Compound, System, Functional, Remark, Result
2-atom molybdenum cluster on the (110) surface of tungsten, lowest flat-lying form, r2SCAN+rVV10, -, "smallest Mo-Mo separation within the cluster 2.43 angstrom; nearest-neighbour distance to surface W 2.45 angstrom; sum of the Bader charges of the cluster atoms -0.15 e; μ_spin(cluster), Hirshfeld 0.0 Bohr magnetons; binding energy of the cluster to the surface, relative to the free cluster in the same frozen geometry (positive if bound) 8.75 eV"
4-atom molybdenum nucleus on the surface of monolayer WS2, lowest flat-lying form, r2SCAN+rVV10, the flat form isn't level, "smallest Mo-Mo separation within the cluster 2.20 angstrom; nearest-neighbour distance to surface S 2.25 angstrom; sum of the Bader charges of the cluster atoms 1.37 e; μ_spin(cluster), Hirshfeld 0.0 Bohr magnetons; binding energy of the cluster to the surface, relative to the free cluster in the same frozen geometry (positive if bound) 3.24 eV"
4-atom molybdenum cluster on the (111) surface of aluminum, lowest flat-lying form, r2SCAN+rVV10, -, "smallest Mo-Mo separation within the cluster 2.30 angstrom; nearest-neighbour distance to surface Al 2.54 angstrom; μ_spin(cluster), Hirshfeld 1.3 Bohr magnetons; binding energy of the cluster to the surface, relative to the free cluster in the same frozen geometry (positive if bound) 8.67 eV"
cluster of 6 Mo atoms on the bare AlN(10-10) surface, lowest flat-lying form, r2SCAN+rVV10, the flat form isn't level, "smallest Mo-Mo separation within the cluster 2.17 angstrom; nearest-neighbour distance to surface N 2.02 angstrom; sum of the Bader charges of the cluster atoms 0.47 e; μ_spin(cluster), Hirshfeld 0.9 Bohr magnetons; binding energy of the cluster to the surface, relative to the free cluster in the same frozen geometry (positive if bound) 11.41 eV"
"Mo_2 cluster on NH2/H-terminated Si(100)-(2×1) (one NH2 and one H per dimer, all NH2 on the same side of the dimer row)", "lowest form found, including any reaction with the surface", r2SCAN+rVV10, "may include a change of the surface itself; an atom lies within the surface; it reacts with the surface, and a lower structure may well be missing", "smallest Mo-Mo separation within the cluster 2.19 angstrom; nearest-neighbour distance to surface H 1.70 angstrom; sum of the Bader charges of the cluster atoms 1.41 e; μ_spin(cluster), Hirshfeld 0.0 Bohr magnetons; binding energy of the cluster to the surface, relative to the free cluster in the same frozen geometry (positive if bound) 5.02 eV"
Mo_5 cluster on α-cristobalite SiO2(101) with 4.9 single silanols per nm², lowest flat-lying form, r2SCAN+rVV10, the flat form isn't level, "smallest Mo-Mo separation within the cluster 2.05 angstrom; nearest-neighbour distance to surface O 2.25 angstrom; sum of the Bader charges of the cluster atoms 0.23 e; μ_spin(cluster), Hirshfeld 0.1 Bohr magnetons; binding energy of the cluster to the surface, relative to the free cluster in the same frozen geometry (positive if bound) 2.28 eV"
Mo_5 cluster on the clean α-MoO3(010) surface, lowest flat-lying form, r2SCAN+rVV10, -, "smallest Mo-Mo separation within the cluster 2.42 angstrom; nearest-neighbour distance to surface O 1.91 angstrom; sum of the Bader charges of the cluster atoms 5.71 e; μ_spin(cluster), Hirshfeld 0.4 Bohr magnetons; binding energy of the cluster to the surface, relative to the free cluster in the same frozen geometry (positive if bound) 16.80 eV"
adsorbed molybdenum cluster of 5 atoms on the clean Ta-terminated θ-TaN(0001) surface, lowest heaped or upright form, DFT-PBEsol, -, "smallest Mo-Mo separation within the cluster 2.28 angstrom; nearest-neighbour distance to surface Ta 2.54 angstrom; sum of the Bader charges of the cluster atoms -0.87 e; μ_spin(cluster), Hirshfeld 0.0 Bohr magnetons; binding energy of the cluster to the surface, relative to the free cluster in the same frozen geometry (positive if bound) 16.79 eV"
a 5-atom Mo cluster on monolayer MoSe2, lowest heaped or upright form, r2SCAN+rVV10, -, "smallest Mo-Mo separation within the cluster 2.27 angstrom; nearest-neighbour distance to surface Se 2.49 angstrom; sum of the Bader charges of the cluster atoms 1.15 e; μ_spin(cluster), Hirshfeld 1.8 Bohr magnetons; binding energy of the cluster to the surface, relative to the free cluster in the same frozen geometry (positive if bound) 4.42 eV"
a 4-atom Mo cluster on bare GaN(10-10), lowest flat-lying form, r2SCAN+rVV10, -, "smallest Mo-Mo separation within the cluster 2.12 angstrom; nearest-neighbour distance to surface N 2.10 angstrom; sum of the Bader charges of the cluster atoms 1.44 e; μ_spin(cluster), Hirshfeld 0.9 Bohr magnetons; binding energy of the cluster to the surface, relative to the free cluster in the same frozen geometry (positive if bound) 8.21 eV"
5-atom molybdenum cluster on the (110) surface of tantalum, lowest flat-lying form, r2SCAN+rVV10, -, "smallest Mo-Mo separation within the cluster 2.42 angstrom; nearest-neighbour distance to surface Ta 2.45 angstrom; sum of the Bader charges of the cluster atoms -1.65 e; μ_spin(cluster), Hirshfeld 0.0 Bohr magnetons; binding energy of the cluster to the surface, relative to the free cluster in the same frozen geometry (positive if bound) 18.65 eV"
4-atom molybdenum nucleus on the surface of monolayer WSe2, lowest flat-lying form, r2SCAN+rVV10, -, "smallest Mo-Mo separation within the cluster 2.26 angstrom; nearest-neighbour distance to surface Se 2.58 angstrom; sum of the Bader charges of the cluster atoms 0.75 e; μ_spin(cluster), Hirshfeld 0.0 Bohr magnetons; binding energy of the cluster to the surface, relative to the free cluster in the same frozen geometry (positive if bound) 2.54 eV"
5-atom molybdenum cluster on the (111) surface of iridium, lowest heaped or upright form, r2SCAN+rVV10, -, "smallest Mo-Mo separation within the cluster 2.32 angstrom; nearest-neighbour distance to surface Ir 2.48 angstrom; sum of the Bader charges of the cluster atoms 2.24 e; μ_spin(cluster), Hirshfeld 0.0 Bohr magnetons; binding energy of the cluster to the surface, relative to the free cluster in the same frozen geometry (positive if bound) 15.35 eV"
Mo_2 adsorbed on a 2D h-BN monolayer, lowest heaped or upright form, r2SCAN+rVV10, -, "smallest Mo-Mo separation within the cluster 2.02 angstrom; nearest-neighbour distance to surface N 3.08 angstrom; sum of the Bader charges of the cluster atoms 0.06 e; μ_spin(cluster), Hirshfeld 0.1 Bohr magnetons; binding energy of the cluster to the surface, relative to the free cluster in the same frozen geometry (positive if bound) 0.35 eV"